At the DFT-HSE06 level, Al at the Si position in beta-silicon nitride (P6$_3$/m) (charge 0, spin 1/2, about Cs symmetry, nucleus: Al with 4 N at 1.81 to 1.91 Å, part of the defect, 1.91 Å from the atom with the most spin) shows an e²qQ/h of ²⁷Al of 7.91 MHz, a nuclear quadrupole coupling asymmetry η of 0.43, a site spin magnetisation (Voronoi-cell integration) of -0.002 electrons, a local s-channel spin population (PAW-sphere projection) of -0.002 electrons, a N$_p$↑ − N$_p$↓ in the atom's PAW sphere of -0.004 electrons and a d-orbital spin population in the atom's PAW sphere of 0.002 electrons.

At the DD-PBE0 on HSE06 geometries level, a vacant Al site next to Ge at the Al position in corundum (alumina) (charge +1, spin 3/2, about C3 symmetry, nucleus: Al with 6 O at 1.82 to 2.00 Å, 1.93 Å from the atom with the most spin, mean of 3 alike) (remark: a state with opposed spins is lower; the ground state is unsure) shows an e²qQ/h of ²⁷Al of 3.52 MHz and a site spin magnetisation (Voronoi-cell integration) of -0.007 electrons.